First-principles data

Task: estimate the r2SCAN-D4/SMD//B3LYP-D4 result for the cleavage of the Si–O bond by aqueous OH⁻ in the Si(OH)2F-OSi(OH)3 cluster model of SiO2 (2 added explicit waters, c(etchant) = 1 mol/L, along the associative path) (remark: this method missed its lab check).
Answer: largest free energy barrier at 25 °C measured from the reactants or any preceding minimum 37.8 kJ mol⁻¹ and log10(k_Eyring/s⁻¹) per bond at 25 °C with 1 mol/L etchant 6.2

Task: estimate the LC-ωPBE-D3(BJ)/SMD//B3LYP-D4 result for the aqueous cleavage of the Sn-O bond of Sn(CH3)(OH)2-OSn(OH)2CH3 (a cluster model of a tin-oxo resist) by HF2⁻ with NH4⁺ (3 further explicit waters, etchant at 1 mol/L, its parts already together, a path on which the metal first binds the new group) (remark: this method missed its lab check; the metal has fewer neighbors than in many solids, so may react far more easily than its film; the metal may hold too few waters; ωB97M-V's barriers on metals are below measured ones; forms with a further bridge, which can be much lower, were left out).
Answer: largest free energy barrier at 25 °C measured from the reactants or any preceding minimum 41.8 kJ mol⁻¹ and log₁₀(k_TST/s⁻¹) per bond (25 °C, [preassociated etchant] = 1 M) 5.5

Task: estimate the ωB97M-V/SMD//B3LYP-D4 result for the aqueous cleavage of the Si-N bond of Si(NH2)2(OH)-NHSiH3 (a cluster model of silicon nitride) by acetic acid (1 M etchant, 3 more waters treated explicitly, associative channel, distinct from the lowest-lying path found) (remark: this method missed its lab check; ωB97M-V's Si-N barriers are far below those from measured etch rates).
Answer: largest free energy barrier at 25 °C measured from the reactants or any preceding minimum 57.6 kJ mol⁻¹

Task: estimate the ωB97M-V/SMD//B3LYP-D4 result for the aqueous cleavage of the Ge-N bond of Ge(OH)3-NH2 (a cluster model of the oxidised surface of a nitride of Ge) by OH⁻ (3 further explicit waters, etchant at 1 mol/L, associative path) (remark: this method missed its lab check).
Answer: largest free energy barrier at 25 °C measured from the reactants or any preceding minimum 28.5 kJ mol⁻¹, log10(k_Eyring/s⁻¹) per bond at 25 °C with 1 mol/L etchant 7.8 and log10 of the bimolecular Eyring rate constant per bond (L mol⁻¹ s⁻¹, 25 °C, dilute limit) 7.9

Task: estimate the ωB97M-V/SMD//B3LYP-D4 result for the aqueous cleavage of the Si-O bond of Si(OSi(OH)3)2(OH)-OSi(OH)3 (a cluster model of SiO2) by OH⁻ (3 added explicit waters, c(etchant) = 1 mol/L, along the associative path) (remark: this method missed its lab check).
Answer: largest free energy barrier at 25 °C measured from the reactants or any preceding minimum 62.8 kJ mol⁻¹, log10(k_Eyring/s⁻¹) per bond at 25 °C with 1 mol/L etchant 1.8 and log10 of the bimolecular Eyring rate constant per bond (L mol⁻¹ s⁻¹, 25 °C, dilute limit) 9.7

Q: What does PBE0-D3(BJ)/SMD//B3LYP-D4 give for the oxidation of the Si-H bond in the SiGe cluster model SiH(GeH3)F-H by aqueous peracetic acid (with 3 extra water molecules treated explicitly, 1 mol L⁻¹ etchant, oxidation via a multistep mechanism) (remark: this method missed its lab check)?
A: The largest free energy barrier at 25 °C measured from the reactants or any preceding minimum is 73.9 kJ mol⁻¹ and the log10(k_Eyring/s⁻¹) per bond at 25 °C with 1 mol/L etchant is -0.2.

Q: What does LC-ωPBE-D3(BJ)/SMD//B3LYP-D4 give for the aqueous cleavage of the Si-Ge bond of SiH(SiH3)2-GeH3 (a cluster model of SiGe) by F⁻ (3 further explicit waters, etchant at 1 mol/L, associative path) (remark: this method missed its lab check; ωB97M-V's barriers for Ge and SiGe are far above those from measured etch rates)?
A: The largest free energy barrier at 25 °C measured from the reactants or any preceding minimum is 120.8 kJ mol⁻¹ and the log10(k_Eyring/s⁻¹) per bond at 25 °C with 1 mol/L etchant is -8.4.

Q: What does ωB97M-V/SMD//B3LYP-D4 give for aqueous-phase Si–O bond scission in the SiO2 cluster model Si(OSiH3)F2-OSiH3 by HF in the presence of H3PO4 (3 more waters included explicitly, 1 mol dm⁻³ etchant with its components already associated, proceeds associatively) (remark: this method missed its lab check)?
A: The largest free energy barrier at 25 °C measured from the reactants or any preceding minimum is 53.3 kJ mol⁻¹ and the log₁₀(k_TST/s⁻¹) per bond (25 °C, [preassociated etchant] = 1 M) is 3.5.

Q: What does PBE0-D3(BJ)/SMD//B3LYP-D4 give for the Si-C bond-breaking step in wet etching of low-k SiCOH (modeled by the Si(OSiH3)(OH)2-CH3 cluster) by aqueous HF2⁻ (1 M etchant, 3 more waters treated explicitly, associative channel, distinct from the lowest-lying path found) (remark: this method missed its lab check)?
A: The largest free energy barrier at 25 °C measured from the reactants or any preceding minimum is 164.7 kJ mol⁻¹.

Q: What does ωB97M-V/SMD//B3LYP-D4 give for the wet-etch step in which HF in water breaks the Zr-O bond of the ZrO2 cluster model ZrF3-OZr(OH)3 (with 3 extra explicit water molecules and 1 M etchant, route where the new group first attaches to the metal) (remark: this method missed its lab check; another path, with a much lower barrier, may be taken instead; the metal has fewer neighbors than in many solids, so may react far more easily than its film; the metal may hold too few waters; ωB97M-V's barriers on metals are below measured ones; forms with a further bridge, which can be much lower, were left out)?
A: The largest free energy barrier at 25 °C measured from the reactants or any preceding minimum is 57.1 kJ mol⁻¹ and the log10(k_Eyring/s⁻¹) per bond at 25 °C with 1 mol/L etchant is 2.8.

Task: estimate the PBE0-D3(BJ)/SMD//B3LYP-D4 result for the aqueous cleavage of the Si-O bond of Si(OSi(OH)3)2F-OSi(OH)3 (a cluster model of SiO2) by HF with H3O⁺ (3 more waters included explicitly, 1 mol dm⁻³ etchant with its components already associated, proceeds associatively) (remark: this method missed its lab check).
Answer: largest free energy barrier at 25 °C measured from the reactants or any preceding minimum 67.8 kJ mol⁻¹ and log₁₀(k_TST/s⁻¹) per bond (25 °C, [preassociated etchant] = 1 M) 0.9

Q: What does r2SCAN-D4/SMD//B3LYP-D4 give for the aqueous cleavage of the Si-N bond of Si(OSiH3)(NH2)2-NHSiH3 (a cluster model of silicon oxynitride) by water (helped by H3PO4) (3 further explicit waters, etchant at 1 mol/L, associative path) (remark: this method missed its lab check; probably overstates the barrier, as another protonated group would leave first; ωB97M-V's Si-N barriers are far below those from measured etch rates)?
A: The ΔG‡ at 25 °C (maximum rise in G from the reactants or any prior on- or off-path minimum) is 85.8 kJ mol⁻¹ and the log10(k_Eyring/s⁻¹) per bond at 25 °C with 1 mol/L etchant is -2.2.

Task: estimate the PBE0-D3(BJ)/SMD//B3LYP-D4 result for the aqueous cleavage of the As-O bond of As(OH)2-OAs(OH)2 (a cluster model of the native oxide of a III-V compound of As) by HF (adduct-free direct pathway, 1 M etchant, 3 added explicit waters) (remark: this method missed its lab check).
Answer: largest free energy barrier at 25 °C measured from the reactants or any preceding minimum 71.0 kJ mol⁻¹ and log10(k_Eyring/s⁻¹) per bond at 25 °C with 1 mol/L etchant 0.4

Q: What does ωB97M-V/C-PCM//B3LYP-D4 give for SiF3–OSi(OSiH3)3 + H3O⁺(aq) (Si–O acid hydrolysis, SiO2 cluster model) (3 added explicit waters, c(etchant) = 1 mol/L, along the associative path) (remark: this method missed its lab check; probably too high, as the hydronium must stay beside the bond)?
A: The largest free energy barrier at 25 °C measured from the reactants or any preceding minimum is 88.8 kJ mol⁻¹ and the log10(k_Eyring/s⁻¹) per bond at 25 °C with 1 mol/L etchant is -2.8.

Task: estimate the ωB97M-V/SMD//B3LYP-D4 result for Si(OH)3–OSi(OH)3 + H2O (aqueous Si–O cleavage, SiO2 cluster model) (1 further explicit water, in pure water, associative path) (remark: this method missed its lab check).
Answer: largest free energy barrier at 25 °C measured from the reactants or any preceding minimum 108.0 kJ mol⁻¹ and per-bond log10 TST rate (rate in s⁻¹) in water alone at T = 25 °C -6.1

Q: What does LC-ωPBE-D3(BJ)/SMD//B3LYP-D4 give for Si(CH3)(OH)2–NHSiH3 + H2O (aqueous Si–N cleavage, SiCN cluster model) (associative mechanism, in pure water, 3 extra water molecules treated explicitly) (remark: this method missed its lab check; ωB97M-V's Si-N barriers are far below those from measured etch rates)?
A: The largest free energy barrier at 25 °C measured from the reactants or any preceding minimum is 97.1 kJ mol⁻¹ and the per-bond log10 TST rate (rate in s⁻¹) in water alone at T = 25 °C is -4.2.

Task: estimate the PBE0-D3(BJ)/SMD//B3LYP-D4 result for Si–Si hydrolysis of Si(SiH3)F2-SiH3 (silicon cluster model, aqueous, NH3-assisted) (3 added explicit waters, c(etchant) = 1 mol/L, along the associative path) (remark: this method missed its lab check).
Answer: largest free energy barrier at 25 °C measured from the reactants or any preceding minimum 44.7 kJ mol⁻¹ and log10(k_Eyring/s⁻¹) per bond at 25 °C with 1 mol/L etchant 5.0

Q: What does PBE0-D3(BJ)/SMD//B3LYP-D4 give for the aqueous oxidation of the Si-Si bond of Si(SiH3)2F-SiH3 (a cluster model of silicon) by peracetic acid (3 further explicit waters, etchant at 1 mol/L, multistep oxidation) (remark: this method missed its lab check)?
A: The largest free energy barrier at 25 °C measured from the reactants or any preceding minimum is 68.9 kJ mol⁻¹ and the log10(k_Eyring/s⁻¹) per bond at 25 °C with 1 mol/L etchant is 0.7.

Task: estimate the LC-ωPBE-D3(BJ)/SMD//B3LYP-D4 result for the aqueous cleavage of the Hf-O bond of Hf(OH)2F-OHf(OH)3 (a cluster model of HfO2) by H2O2 (keeping its O-O bond) (3 further explicit waters, etchant at 1 mol/L, a path on which the metal first binds the new group) (remark: this method missed its lab check; the metal has fewer neighbors than in many solids, so may react far more easily than its film; the metal may hold too few waters; ωB97M-V's barriers on metals are below measured ones; forms with a further bridge, which can be much lower, were left out).
Answer: largest free energy barrier at 25 °C measured from the reactants or any preceding minimum 56.8 kJ mol⁻¹ and log10(k_Eyring/s⁻¹) per bond at 25 °C with 1 mol/L etchant 2.8

Q: What does ωB97M-V/SMD//B3LYP-D4 give for the aqueous cleavage of the Si-O bond of Si(OSiH3)F2-OSiH3 (a cluster model of SiO2) by F⁻ (3 further explicit waters, etchant at 1 mol/L, associative path) (remark: this method missed its lab check)?
A: The largest free energy barrier at 25 °C measured from the reactants or any preceding minimum is 56.8 kJ mol⁻¹, the log10(k_Eyring/s⁻¹) per bond at 25 °C with 1 mol/L etchant is 2.8 and the log10 of the bimolecular Eyring rate constant per bond (L mol⁻¹ s⁻¹, 25 °C, dilute limit) is 4.4.

Task: estimate the r2SCAN-D4/SMD//B3LYP-D4 result for Hf(OH)3–OHf(OH)3 + H2O (aqueous Hf–O cleavage, HfO2 cluster model) (neat H₂O, hydrolytic route, 3 added explicit H₂O) (remark: this method missed its lab check; the metal has fewer neighbors than in many solids, so may react far more easily than its film; the metal may hold too few waters; ωB97M-V's barriers on metals are below measured ones; forms with a further bridge, which can be much lower, were left out).
Answer: largest free energy barrier at 25 °C measured from the reactants or any preceding minimum 59.6 kJ mol⁻¹ and per-bond log10 TST rate (rate in s⁻¹) in water alone at T = 25 °C 2.4

Task: estimate the LC-ωPBE-D3(BJ)/SMD//B3LYP-D4 result for Si–Si bond scission by HF2⁻ in water for the silicon model cluster Si(SiH3)2(OH)–SiH3 (6 added explicit waters, c(etchant) = 1 mol/L, along the associative path) (remark: this method missed its lab check).
Answer: largest free energy barrier at 25 °C measured from the reactants or any preceding minimum 101.4 kJ mol⁻¹ and log10(k_Eyring/s⁻¹) per bond at 25 °C with 1 mol/L etchant -5.0

Task: estimate the PBE0-D3(BJ)/SMD//B3LYP-D4 result for Si(OH)3–GeH3 + H2O (aqueous Si–Ge cleavage, SiGe cluster model) (associative mechanism, in pure water, 3 extra water molecules treated explicitly) (remark: this method missed its lab check; ωB97M-V's barriers for Ge and SiGe are far above those from measured etch rates).
Answer: largest free energy barrier at 25 °C measured from the reactants or any preceding minimum 76.4 kJ mol⁻¹ and per-bond log10 TST rate (rate in s⁻¹) in water alone at T = 25 °C -0.6

Task: estimate the DLPNO-CCSD(T)/CBS//B3LYP-D4 plus ωB97M-V/SMD solvation result for the Si-C bond-breaking step in wet etching of low-k SiCOH (modeled by the Si(OH)2F-CH3 cluster) by aqueous HF2⁻ (adduct-free direct pathway, 1 M etchant, 3 added explicit waters) (remark: this method missed its lab check).
Answer: largest free energy barrier at 25 °C measured from the reactants or any preceding minimum 149.2 kJ mol⁻¹ and log10(k_Eyring/s⁻¹) per bond at 25 °C with 1 mol/L etchant -13.3